{"compound": "LiPd7As2", "space_group": "I4/mmm", "system": "interstitial H", "method": "PBEsol", "binding energy for single-H insertion [eV]": 0.47, "effective volume of one added hydrogen atom [Å³]": 2.0, "Δμ_tot of the cell upon incorporation of a single H atom [μ_B]": 0.00}
{"compound": "Ti5NbC4", "space_group": "No. 12", "system": "interstitial H atom", "method": "r2SCAN", "binding energy for single-H insertion [eV]": 0.85, "effective volume of one added hydrogen atom [Å³]": 0.0, "Δμ_tot of the cell upon incorporation of a single H atom [μ_B]": -0.15}
{"compound": "UPt2Si", "space_group": "No. 63", "system": "interstitial H atom", "method": "r2SCAN", "binding energy for single-H insertion [eV]": -0.05, "effective volume of one added hydrogen atom [Å³]": 6.0, "Δμ_tot of the cell upon incorporation of a single H atom [μ_B]": 0.00}
{"compound": "TbPdTl", "space_group": "No. 189", "system": "interstitial H atom", "method": "BEEF-vdW", "remark": "4f moments left out", "binding energy for single-H insertion [eV]": 0.11, "effective volume of one added hydrogen atom [Å³]": 4.0, "Δμ_tot of the cell upon incorporation of a single H atom [μ_B]": 0.00}